DFT results

Ba3HfZr2O9 in P2/m, neutral O vacancy (site 1 of 4), 30-atom cell by GGA-PBE => computed largest energy gap near the Fermi level 2.513 eV, computed energy separation between the highest filled and lowest empty states 0.067 eV
Al2B2N3P in Cm, #8, (010) slab, d_slab = 5.4 Å by PET-MAD-S 1.6 (machine-learned potential) => surface energy γ 1.19 J/m2
YVRu2 in P4/mmm, #123 by SevenNet-0 (machine-learned potential) => B_0 170 GPa
NaAgN2O4 in Cm, #8, nitrogen-site carbon (site 2 of 2), doped with 25% carbon by PBE+D3(BJ) => net spin magnetisation per cell 1 Bohr magnetons, maximum spin magnetic moment on a single atom 0.174 Bohr magnetons
BiScSeTe2, 2D sheet by GGA-PBEsol => electron affinity 4.73 eV
GaAl2N3 in Cm, #8, gallium-site germanium (site 1 of 2), 1-in-6 replacement by GGA-PBEsol => length of lattice vector a 11.53 Å, cell length b 3.145 Å, lattice parameter c 7.447 Å, average bond length at the dopant site (4 nearest neighbors) 1.937 Å, atomic volume change ΔΩ/Ω_0 1.077 %
BeZrB in P-6m2, #187 by r²SCAN => length of lattice vector a 3.413 Å, lattice parameter c 3.495 Å, crystallographic density D_x 5.231 g/cm3, average nearest-neighbour interatomic distance 2.192 Å, min. internuclear distance 1.970 Å
diantimony trisulfide in Pnma, #62 by LDA => computed VBM–CBM gap 1.08 eV; vs lab value: band gap 1.7 eV (orthorhombic, 300 K)
Ti3IrSi4 in Pm by optB86b-vdW (remark: doubtful: it includes the strain energy of another functional's geometry) => formation energy from the elements -0.62 eV per atom
Fe2CoO3, (001)-oriented slab, thickness of about 13 Å, with substitution of the outermost Fe by Sn by PBE+U => density of states within about 0.2 eV of the Fermi energy 0.174 states/eV per atom, degree of spin polarisation around E_F -99.40 %, maximum spin magnetic moment on a single atom 3.664 Bohr magnetons
GaAlN2 in P3m1, #156, (11-20) slab, d_slab = 4.7 Å by PBE+D3(BJ) => ionisation energy 5.49 eV
Mo2S3Se in Pm, #6, 2D sheet, 1 layer thick by HSE06@PBE => electron affinity 3.62 eV
Ga4AlSb5 in Imm2, #44, (100) slab, d_slab = 6.5 Å by r²SCAN => ionisation energy 4.87 eV
CdSiP2, (11-20) film, about 8 Å thick (on the ordered crystal's own axes), with Sb for the outermost P by HSE => computed min. direct gap 1.128 eV
L12 PtNi3 in Pm-3m, neutral Ni vacancy, 32-atom cell by GGA-PBE => density of states within about 0.4 eV of the Fermi energy 1.522 states/eV per atom, degree of spin polarisation around E_F -54.06 %, net spin magnetisation per cell 18.89 Bohr magnetons, maximum spin magnetic moment on a single atom 0.862 Bohr magnetons
NaZnAs in P4/nmm, #129, (100) slab, d_slab = 10.3 Å by GGA-PBEsol => average nearest-neighbour interatomic distance 2.663 Å, slab thickness between the outermost nuclei 8.501 Å, min. internuclear distance 2.401 Å
Mg3ZnO4 in Pm-3m, #221, neutral zinc-site vacancy, supercell size: 32 atoms by r²SCAN => average outward relaxation of the first-neighbor shell around the defect 0.135 Å, greatest distance moved by any host atom 0.135 Å
SnSi3Ge4 in C2, #5 by GGA-PBE => computed largest energy gap near the Fermi level 0.353 eV, computed energy separation between the highest filled and lowest empty states 0.353 eV
PtIrPd2Ge2Si2 in Pm, #6 by GGA-PBE (remark: doubtful: it includes the strain energy of another functional's geometry) => mixing enthalpy with respect to Pm PtPd3Ge2Si2 and Pm PtIr3Ge2Si2 -10.67 meV/atom
MgCdSe2 in R3m, (11-20) surface, 6.4 Å film by WC (remark: doubtful: it includes the strain energy of another functional's geometry) => surface energy γ 0.44 J/m2
InSn in P63/mmc, #194, (10-10) slab, d_slab = 4.0 Å by GGA-PBE => vacuum work function 4.07 eV
ScAlCTe in R3m, #160, neutral scandium-site vacancy, pure-element reservoirs, 28-atom supercell by GGA-PBE (remark: doubtful: it includes the strain energy of another functional's geometry) => formation enthalpy 5.82 eV
Mn2SiGe in P21, #4, (001) slab, d_slab = 9.2 Å by r²SCAN (remark: doubtful) => vacuum work function 4.52 eV
zinc tin trioxide in C2/m, #12, (001) slab, d_slab = 6.0 Å by MACE-MPA-0+D3(BJ) (machine-learned potential) => surface energy γ 0.91 J/m2
InGaMgO4 in R3m, #160, neutral magnesium-site vacancy, supercell size: 28 atoms by r²SCAN => net spin magnetisation per cell 2 Bohr magnetons, maximum spin magnetic moment on a single atom 0.482 Bohr magnetons
zinc tin antimonide in P-4m2, #115, (001) slab, d_slab = 4.7 Å by MACE-MPA-0 (machine-learned potential) => surface energy γ 0.10 J/m2
magnesium silicon nitride in P3m1, #156 by HSEsol => computed VBM–CBM gap 2.72 eV; vs lab value: MgSiN2 (Pna21): band gap 5.6 eV (X-ray emission and absorption)
gold in Fm-3m, #225, (111) slab, d_slab = 7.1 Å by GGA-PBEsol => average nearest-neighbour interatomic distance 2.882 Å, slab thickness between the outermost nuclei 4.746 Å, min. internuclear distance 2.882 Å
zinc-blende cadmium monoxide, (110) slab, d_slab = 5.4 Å by GGA-PBE => computed VBM–CBM gap 0.78 eV; vs lab value: bulk CdO (Fm-3m): optical gap 2.1 eV (mostly optical data, may exceed electronic gap)
Cs2Y2Hg2Se3S3 in Cm, #8 by GGA-PBEsol => volume per atom 29.4 Å^3/atom
HfNiGeSi in P21/m, #11, (010) slab, d_slab = 3.7 Å by GGA-PBE => vacuum work function 4.44 eV
titanium orthosilicate in C2, #5 by GGA-PBEsol (remark: doubtful: it includes the strain energy of another functional's geometry) => formation energy from the elements -2.96 eV per atom